Simulation summary

Ti8C4N3O (space group R-3m), neutral Ti vacancy (next to 3 C, 2 N and 1 O), 32-atom cell, from the pure elements; DFT-LDA (remark: doubtful: it includes the strain energy of another functional's geometry); formation enthalpy: 5.95 eV
Sn6Ge9Si (space group Cm), neutral Sn self-interstitial, 32-atom cell, from the pure elements; DFT-LDA (remark: doubtful: it includes the strain energy of another functional's geometry); formation enthalpy: 1.55 eV
potassium chromium oxide (KCr4O8) (space group I4/m), neutral interstitial N, 26-atom cell, from the pure elements; HSE (remark: doubtful: it includes the strain energy of another functional's geometry); formation enthalpy: 4.10 eV
TaNbIn (space group I4mm), neutral Ta vacancy, 27-atom cell, from the pure elements; HSE (remark: doubtful: it includes the strain energy of another functional's geometry); formation enthalpy: 2.13 eV
lanthanum copper phosphide (La3Cu4P4) (space group Immm), neutral P vacancy (5-fold site), 33-atom cell, from the pure elements; DFT-LDA (remark: doubtful: it includes the strain energy of another functional's geometry); formation enthalpy: 3.28 eV
palladium silver selenide (Pd2AgSe4) (space group Fd-3m), neutral antisite Ag on the Pd sublattice, 56-atom cell, from the pure elements; HSE (remark: doubtful: it includes the strain energy of another functional's geometry); formation enthalpy: 1.19 eV
indium gallium aluminum arsenide (In4GaAl2As7) (space group R3m), neutral In vacancy (site 3 of 4), 42-atom cell, from the pure elements; MACE-MPA-0 (machine-learned potential); formation enthalpy: 2.04 eV
intermetallic Rh3Ni5 (space group I-4m2), neutral Rh vacancy (next to 10 Ni and 2 Rh), 32-atom cell, Rh-rich; r²SCAN; formation enthalpy: 1.67 eV
Ti2Te3 (space group R-3), neutral Ti vacancy (8-fold site), 30-atom cell, Te-rich; MACE-MPA-0 (machine-learned potential); formation enthalpy: -0.90 eV
In8N5As3 (space group P3m1), neutral In vacancy (site 7 of 8), 48-atom cell, from the pure elements; PET-OMat-S (machine-learned potential); formation enthalpy: 3.36 eV
intermetallic ScTiIr (space group P31m), neutral Ir vacancy (9-fold site), 27-atom cell, from the pure elements; GGA-PBEsol; formation enthalpy: 4.19 eV
tantalum tungsten molybdenum nitride (TaW4MoN6) (space group P3m1), neutral W vacancy (site 3 of 4), 48-atom cell, from the pure elements; GGA-PBEsol; formation enthalpy: 1.65 eV
zirconium iron aluminum silicide (Zr3FeAl3Si2) (space group P31m), neutral antisite Fe on the Si sublattice, 27-atom cell, from the pure elements; HSE (remark: doubtful: it includes the strain energy of another functional's geometry); formation enthalpy: 2.23 eV
intermetallic Ta5Nb7 (space group Cmmm), neutral Ta vacancy (site 1 of 3), 24-atom cell, Nb-rich; r²SCAN; formation enthalpy: 3.08 eV
intermetallic ZrRhAl5 (space group P4/mmm), neutral Rh vacancy, 28-atom cell, from the pure elements; DFT-LDA (remark: doubtful: it includes the strain energy of another functional's geometry); formation enthalpy: 3.49 eV
intermetallic ZrNbW4 (space group F-43m), neutral antisite Nb on the W sublattice, 24-atom cell, from the pure elements; r²SCAN; formation enthalpy: 0.03 eV
CdHg5Se2Te4 (space group Cm), neutral antisite Te on the Hg sublattice (site 3 of 5), 36-atom cell, from the pure elements; rev-vdW-DF2 (remark: doubtful: it includes the strain energy of another functional's geometry); formation enthalpy: 1.43 eV
vacancy-ordered double perovskite cesium hexabromotellurate(IV), neutral Cs vacancy, 36-atom cell, from the pure elements; GGA-PBEsol (remark: doubtful: the cell's symmetry or starting geometry may have kept it from a lower structure); formation enthalpy: 4.65 eV
scandium molybdenum oxide (Sc2MoO6) (space group P42/mnm), neutral antisite Sc on the Mo sublattice, 36-atom cell, from the pure elements; SOGGA (remark: doubtful: it includes the strain energy of another functional's geometry); formation enthalpy: 2.95 eV
PtSbAs (space group P213), neutral Sb-on-As antisite, 48-atom cell, from the pure elements; r²SCAN; formation enthalpy: 0.30 eV
lanthanum silver zinc germanide (La2AgZn4Ge3) (space group P-4m2), neutral antisite Zn on the La sublattice, 30-atom cell, from the pure elements; PET-MAD-S 1.6 (machine-learned potential); formation enthalpy: 3.47 eV
LaIr2GeP (space group P4/nmm), neutral Ir vacancy (5-fold site), 30-atom cell, from the pure elements; r2SCAN+SOC (remark: doubtful: it includes the strain energy of another functional's geometry); formation enthalpy: 1.34 eV
intermetallic CaMgSn6 (space group P4/mmm), neutral antisite Ca on the Mg sublattice, 32-atom cell, from the pure elements; HSE (remark: doubtful: it includes the strain energy of another functional's geometry); formation enthalpy: -1.68 eV
calcium antimonide (CaSb3) (space group C2/m), neutral Ca vacancy, 32-atom cell, Sb-rich; MACE-MPA-0 (machine-learned potential); formation enthalpy: 0.92 eV